crystal, space group, system, method, remark, result
Fe3Ge, Pm-3m, (110) surface, r2SCAN, -, workfunction 4.0 eV
CdAg4K2F16, P422, (201) surface, r2SCAN, perhaps lowered by a distortion, surface energy σ 0.4 J/m2
Mn5Si3C, P63/mcm, (10-12) surface, r2SCAN, -, surface energy σ 1.8 J/m2
Fe5Si2S, P4/nmm, -, r2SCAN, -, maximum on-site magnetic moment 2.93 μ_B; μ_0M_s 0.00 T; magnitude of the spin polarization at the Fermi level 0.00 %; magnetic energy difference ΔE = E_other − E_FM (lowest-energy other order) -28 meV per magnetic atom
Fe3MnSi4, R3, -, r2SCAN, -, maximum on-site magnetic moment 2.23 μ_B; μ_0M_s 0.68 T; magnitude of the spin polarization at the Fermi level 80 %; magnetic energy difference ΔE = E_other − E_FM (lowest-energy other order) 12 meV per magnetic atom
Nb2O3, R-3c, -, PBEsol, -, atomic volume 11 Å^3/atom
Mn3Cr2, I4/mmm, (215) surface, r2SCAN+rVV10, -, workfunction 4.0 eV
ordered Ni3Ge0.5Si0.5, P4/mmm, -, r2SCAN, the magnetic order is undecided, maximum on-site magnetic moment 0.05 μ_B; μ_0M_s 0.03 T; magnitude of the spin polarization at the Fermi level 34 %; magnetic energy difference ΔE = E_other − E_FM (lowest-energy other order) 0.0 meV per magnetic atom
OsPaY, Pnma, (102) surface, r2SCAN, -, workfunction 3.0 eV
Ba4Gd3Y5O15, Pm, -, HSE06, -, theoretical smallest valence-to-conduction band separation at the same k-point 0.85 eV
MoMn2MgO6, Pna21, -, r2SCAN+U, -, theoretical smallest valence-to-conduction band separation at the same k-point 0.97 eV
Co3Fe2Si, P-3m1, "double counting: fixed, bands: r2scan, kelvin: 600", r2SCAN+DMFT at 600 K with a fixed double counting, -, share of the density of states projected onto magnetic ions at the poorer gap edge in dynamical mean-field theory (0 if there is no gap or a wide band sets it) 0.00 %; mean persistent Fe moment (DMFT) 2.48 μ_B
AlNiGe2, R-3m, -, r2SCAN, -, magnetic moment per atom 0.0 Bohr magnetons per atom
AlNiBaSi2, R3m, -, r2SCAN, -, crystal density 4.56 g/cm3; decomposition energy (negative if stable) 83 meV per atom; cohesive energy 4.39 eV atom⁻¹; Fermi-level density of states 0.39 per eV per atom
Co2IrSn, F-43m, -, r2SCAN, -, magnetic moment per atom 0.9 Bohr magnetons per atom
AuCu5Li4As2Cl2, I4/mmm, -, r2SCAN, -, atomic volume 16 Å^3/atom
Mg4VO5, R-3m, -, r2SCAN, -, incompressibility 171 GPa
BaSrGa2Se5, Pca21, -, r2SCAN, -, ΔE_f -1.4 eV atom⁻¹
Mg6SbAs3, Ia-3, -, r2SCANh, -, theoretical band gap 1.9 eV
Pt3P7, Pca21, -, r2SCAN+rVV10, -, crystal density 8.20 g/cm3; decomposition energy (negative if stable) 21 meV per atom; cohesive energy 5.02 eV atom⁻¹
ZrInAgTe4, C2, -, r2SCAN+rVV10, -, crystal density 6.05 g/cm3; decomposition energy (negative if stable) 144 meV per atom; cohesive energy 3.61 eV atom⁻¹; Fermi-level density of states 0.05 per eV per atom
Cs12GaGe4NbS18, Cm, -, derived from DFT (r2SCAN), -, r²SCAN bandgap before the G₀W₀ correction 1.05 eV
Ti5Mn2Pd3, R-3m, -, r2SCAN, -, incompressibility 105 GPa
Ag2ZnCoS3, P1, -, r2SCAN+rVV10, -, ΔE_f -0.4 eV atom⁻¹
Ge2Sb2Te2Se3, P-3m1, -, vdW-DF3-opt2, -, magnetic moment per atom 0.0 Bohr magnetons per atom
Cu3Nd2O6, C2/m, -, r2SCAN+U, 4f levels left out, theoretical band gap 1.2 eV
Ir2CrO7, Cmmm, -, r2SCAN+rVV10, -, theoretical band gap 0.0 eV
Pb4Fe3ScO16B4, P21/c, -, r2SCAN+U+rVV10, -, incompressibility 79 GPa
Sn3SiO5, P-6, -, r2SCAN+rVV10, -, crystal density 5.15 g/cm3; decomposition energy (negative if stable) 158 meV per atom; cohesive energy 5.11 eV atom⁻¹
Tm2CeO4, R-3m, -, r2SCAN+U, 4f moments left out, maximum on-site magnetic moment 0.94 μ_B; μ_0M_s 0.00 T; magnitude of the spin polarization at the Fermi level 0.00 %
Al5ZnFe4, P4/m, -, r2SCAN, the magnetic order is undecided, magnetic moment per atom 0.0 Bohr magnetons per atom
Ca3RuInP4, P4/nmm, -, r2SCAN, -, ΔE_f -0.7 eV atom⁻¹